{"compound": "Sr2PbTi4SnO12", "space_group": "Imm2", "method": "HSE06", "calculated energy band gap [eV]": 2.84}
{"compound": "Ba2RuC18H18Cl6", "space_group": "P-3", "method": "HSE06", "calculated energy band gap [eV]": 3.29}
{"compound": "W5PtC4", "space_group": "P-6m2", "method": "HSE06", "calculated energy band gap [eV]": 0.00}
{"compound": "PbBi2MgTi2O9", "space_group": "Cm", "method": "HSE06", "calculated energy band gap [eV]": 3.24}